MnNbSe5 (P21/m) by r2SCAN+rVV10 -> D_calc 5.86 g cm⁻³, energy relative to the most stable decomposition products 9 meV atom⁻¹, atomisation energy per atom 4.13 eV atom⁻¹, DOS at the Fermi level 0.33 per eV per atom
TiPt2Cu (P4/mmm) by r2SCAN+rVV10 (remark: the magnetic order is undecided) -> largest site-resolved magnetic moment 0.45 μB, net magnetization 0.00 T, Fermi-level spin polarization magnitude 0.00 %, FM stabilisation energy against the most favourable competing order -1 meV per magnetic atom
RbLi2PTe4 (I-42m) by r2SCAN+rVV10 -> D_calc 4.16 g cm⁻³, energy relative to the most stable decomposition products 69 meV atom⁻¹, atomisation energy per atom 2.86 eV atom⁻¹
Nb3Te2 (I4/mmm), (001) facet by DFT-LDA -> surface formation energy 0.14 J m-2
Sc2Zr3Ge4 (P41212), (210) facet by r2SCAN meta-GGA -> WF 3.74 eV
Ta3B2 (P4/mbm) by r2SCAN meta-GGA -> net magnetic moment μ 0.00 μ_B/atom
Zn5Te4S (Imm2) by r2SCAN+rVV10 -> modulus of rigidity (G) 27 GPa, Young's modulus of elasticity 69 GPa
alpha-quartz BeF2 (P3121), (20-21) surface by r2SCAN+rVV10 -> surface formation energy 0.93 J m-2
ScVO3 (Pnma), (121) facet by r2SCAN+U -> CO adsorption energy (ΔE_ads) at a cationic metal or metalloid center -0.83 eV
beta-Mg3As2 (P-3m1) by r2SCAN+rVV10 -> D_calc 3.52 g cm⁻³, atomisation energy per atom 3.07 eV atom⁻¹; vs experiment: Mg3As2 (phase not stated): density 3.148 g/cm³ (298 K)
MgTe (F-43m), (110) surface by r2SCAN+rVV10 -> ionization potential (semilocal DFT) 6.13 eV, CBM depth below vacuum (semi-local functional) 3.03 eV
CaZrAs2 (R-3m) by r2SCAN meta-GGA -> E_f -1.41 eV atom⁻¹
Cu2SiTe3 (Cc) by HSE06 hybrid DFT -> computed bandgap energy 0.88 eV
Hg7In32WSe24 (P1) by r2SCAN+rVV10 -> volume per atom 28.2 Å3/atom
TiS (P63/mmc), (10-12) surface by r2SCAN meta-GGA -> WF 3.60 eV
SrPt2As2 (P21/c), (010) surface by r2SCAN meta-GGA -> surface formation energy 0.70 J m-2
Y2Zn3 (Cmcm) by r2SCAN+rVV10 -> compression modulus 71 GPa
SbAsSe3 (P21/c) by r2SCAN+D4 -> compression modulus 18 GPa
BaCa2Al2Si2 (Immm), (013) surface by r2SCAN meta-GGA -> WF 2.33 eV
Ta2VOs (Fm-3m) by r2SCAN meta-GGA -> modulus of rigidity (G) 107 GPa, Young's modulus of elasticity 281 GPa
CaLaN4 (C2) by r2SCAN meta-GGA -> D_calc 4.67 g cm⁻³, energy relative to the most stable decomposition products 28 meV atom⁻¹, atomisation energy per atom 5.01 eV atom⁻¹, DOS at the Fermi level 0.47 per eV per atom
Te2SeO7 (Pmn21), (010) facet by r2SCAN+D4 -> ionisation energy 8.40 eV
Y5Ni2Bi (I4/mcm), (001) surface, no spin by r2SCAN meta-GGA -> surface formation energy 0.80 J m-2
TbThNi2 (Amm2) by r2SCAN meta-GGA -> E_f -0.42 eV atom⁻¹